{"formula": "BeCdSn2P4", "sg": "I-4", "xc": "WC", "computed electronic band gap [eV]": 0.8}
{"formula": "ZrAgGa", "sg": "P-6m2", "xc": "DFT-HSE06", "computed electronic band gap [eV]": 0.0}
{"formula": "CsInBr2", "sg": "R-3m", "xc": "M06-SX", "computed electronic band gap [eV]": 3.4}
{"formula": "Cu2GeS2Te", "sg": "Imm2", "case": "uniaxial [010] strain of +1%", "xc": "HSE12s", "computed electronic band gap [eV]": 1.1}
{"formula": "Fe4Ir", "sg": "I4/m", "case": "[110] axis strained by +3%, remaining dimensions unchanged", "xc": "DFT-HSE06", "computed electronic band gap [eV]": 0.0}
{"formula": "La2PdSi3", "sg": "C2", "xc": "DFT-r2SCAN", "computed electronic band gap [eV]": 0.0}
{"formula": "Mo3ZrSe8", "sg": "P-3m1", "xc": "r2SCAN+rVV10", "computed electronic band gap [eV]": 0.0}
{"formula": "Hg3Zn5S7Se", "sg": "P3m1", "xc": "DFT-HSE06", "computed electronic band gap [eV]": 1.3}
{"formula": "Cs2AuAs", "sg": "Cmcm", "case": "under 8 GPa pressure", "xc": "DFT-r2SCAN", "computed electronic band gap [eV]": 0.7}
{"formula": "CaBi2O4", "sg": "R-3m", "xc": "DD-r2SCANH", "computed electronic band gap [eV]": 3.9}
{"formula": "V4AlC2P", "sg": "P-6m2", "xc": "DFT-r2SCAN", "computed electronic band gap [eV]": 0.0}
{"formula": "YSbV2O8", "sg": "P2", "xc": "B3PW91", "computed electronic band gap [eV]": 3.9}
{"formula": "SrGaAlS4", "sg": "P4/nbm", "xc": "DD-r2SCANH", "computed electronic band gap [eV]": 4.5}
{"formula": "ScZrTaO6", "sg": "P42nm", "xc": "AM05", "computed electronic band gap [eV]": 3.3}
{"formula": "LuScTi4Co6", "sg": "I4/mmm", "xc": "DFT-PBEsol", "computed electronic band gap [eV]": 0.0}
{"formula": "ScRh3B2", "sg": "P6/mmm", "case": "lattice parameters set to YRh3B2 values", "xc": "DFT-HSE06", "computed electronic band gap [eV]": 0.0}
{"formula": "GaAl2As2Sb", "sg": "I-4m2", "case": "+2.25% uniaxial strain along [100], other dimensions held", "xc": "DD-r2SCANH", "computed electronic band gap [eV]": 1.5}
{"formula": "SeF4", "sg": "P21", "xc": "r2SCAN+D3(BJ)", "remark": "doubtful: it relaxed to a cell whose proportions differ from the given one's by over 8%", "computed electronic band gap [eV]": 5.2}
{"formula": "CuAuC8N6", "sg": "Cm", "xc": "mBEEF", "computed electronic band gap [eV]": 3.2}
{"formula": "InGa2AlP4", "sg": "P-4m2", "case": "(001)-plane biaxial strain: -0.5%", "xc": "revM06", "computed electronic band gap [eV]": 3.4}
{"formula": "Pd2B", "sg": "C2/m", "xc": "DFT (LDA)", "computed electronic band gap [eV]": 0.0}
{"formula": "HfZrPb4", "sg": "P-1", "xc": "DFT-HSE06", "computed electronic band gap [eV]": 0.0}
{"formula": "B5N3PAs", "sg": "Imm2", "case": "+1.5% shear strain between [001] and [100]", "xc": "GFN1-xTB (tight binding)", "computed electronic band gap [eV]": 1.8}
{"formula": "Rb3ZnF6", "sg": "P-1", "xc": "vdW-DF-C09", "computed electronic band gap [eV]": 0.0}